{"compound": "TiCrPdO6", "space_group": "P42nm", "method": "Boltzmann equation in r2SCAN+U", "relative contribution of phonon coherences to the lattice thermal conductivity at 300 K (BTE, r2SCAN+U) [%]": 6.17, "mean fractional linewidth ⟨Γ/ω⟩ at T = 300 K from the r2SCAN+U phonon Boltzmann equation [%]": 1.87}
{"compound": "CdSiP2", "space_group": "I-42d", "method": "full matrix elements in PBEsol, on HSE06's bands", "μ_h from full matrix elements [cm² V⁻¹ s⁻¹]": 310}
{"compound": "CuSr2GeSi2", "space_group": "Fmmm", "system": "(110) slab", "method": "r2SCAN meta-GGA", "γ_surf [J m-2]": 0.98}
{"compound": "NaTi2O4", "space_group": "Pnma", "method": "r2SCAN, from the Fermi surface", "average plasma frequency ω_p [eV]": 1.61}
{"compound": "Sr2Ca(BO3)2", "space_group": "C2/m", "method": "HSE06, with r2SCAN's spin-orbit correction", "calculated bandgap of the photodiode absorber [eV]": 5.69}
{"compound": "spinel magnesium indate", "space_group": "Fd-3m", "method": "r2SCAN meta-GGA", "maximum directional lattice thermal conductivity at 300 K from the Boltzmann transport equation with r2SCAN [W m-1 K-1]": 24.61}
{"compound": "Ta2Ba2O7", "space_group": "Cmcm", "method": "r2SCANh", "ion-clamped dielectric constant": 4.13, "frequency of the lowest Γ-point optical mode [cm^-1]": 21, "maximum phonon frequency ω_max at Γ (with NAC) [cm^-1]": 884}
{"compound": "Bi3Y4Te", "space_group": "I4/mmm", "method": "r2SCAN meta-GGA", "spectral width of the transparent region above the lowest plasmon frequency [eV]": 0.00, "width of the energy window where the principal components of Re ε differ in sign [eV]": 0.00, "C*_ab": 1, "L*": 68, "colour coordinate a*": -1, "CIE b*": -1}
{"compound": "CsCl-type caesium auride", "system": "compare: structure", "method": "PBEsol against the same structure relaxed again", "PBEsol total energy minus that of the lower structure in the attempt's report [meV atom⁻¹]": 52}
{"compound": "CsLuCdTe3", "space_group": "Cmcm", "system": "(010) surface", "method": "r2SCAN meta-GGA", "remark": "may be polar", "γ_surf [J m-2]": 0.54}
{"compound": "YScO3", "space_group": "Pnma", "system": "(021) surface", "method": "r2SCAN meta-GGA", "γ_surf [J m-2]": 1.63}
{"compound": "Al3Co4Fe", "space_group": "Im-3m", "method": "r2SCAN meta-GGA", "compression modulus [GPa]": 202}